{"formula": "H2 adsorbed on Ru(0001) precovered with 3.9 C2H5 per nm²", "case": "1.02 nm² cell", "xc": "rev-vdW-DF2", "remark": "an adsorbed state may be short-lived", "minimum adsorbate–surface H–Ru distance [angstrom]": 1.73, "H–H bond length in the adsorbate [angstrom]": 0.94}
{"formula": "SiMe3(NHSiMe3) adsorbed on bare RuAl(110)", "case": "non-dissociative adsorption, θ = 1.00 nm⁻²", "xc": "rev-vdW-DF2", "remark": "at best metastable, as a reacted form is lower in r2SCAN+rVV10", "shortest H-Ru bond length between adsorbate and surface [angstrom]": 2.04}